[HSE06] CoMnS2 in Pmc21: computed minimum direct band gap = 2.58 eV
[r2SCAN] tetragonal MnGaAl in #123: computed band gap E_g = 0.00 eV
[PBE] tetragonal iron(II) niobate (FeNb2O6) in #136: ρ = 5.31 g/cm3, E_compound − E_competing phases = 50 meV/atom, cohesive energy of the solid = 6.45 eV/atom
[HSE06] orthorhombic Ge2N2S in #36: formation enthalpy = -0.14 eV/atom
[r2SCAN] orthorhombic MoReOs in #38: computed band gap E_g = 0.00 eV
[r2SCAN] rhombohedral LiCd13Ti6Cl38 in #148: ρ = 3.55 g/cm3, E_compound − E_competing phases = 61 meV/atom, cohesive energy of the solid = 3.08 eV/atom, total density of states (TDOS) at E_F = 0.13 per eV per atom
[r2SCAN] Ba2TmO3F in I4mm: cell volume per atom = 18.0 Å3/atom
[r2SCAN+U+rVV10] trigonal CoICl in #156: ρ = 4.71 g/cm3, E_compound − E_competing phases = 68 meV/atom
[HSE06] tetragonal magnesium nitride chloride (Mg2NCl) in #122: net magnetic moment μ = 0.00 μB per atom
[PBEsol] ScZr2NbCo2 in Fmm2: net magnetic moment μ = 0.00 μB per atom
[r2SCAN] CaGa2N2 in P63/mmc: net magnetic moment μ = 0.00 μB per atom
[r2SCAN+rVV10] CsLiBeO2 in Pbcm: cell volume per atom = 15.7 Å3/atom
[r2SCAN+U+rVV10] MnBr2 in I-42d: cell volume per atom = 30.8 Å3/atom
[r2SCAN] cubic LuAu2Sn in #225: shear modulus of elasticity = 15 GPa, Young's modulus = 42 GPa
[r2SCAN+rVV10] rhombohedral CsCrTe2 in #166: cell volume per atom = 32.2 Å3/atom
[r2SCAN] Ti3Fe2Co2Si in P-4m2: cell volume per atom = 12.3 Å3/atom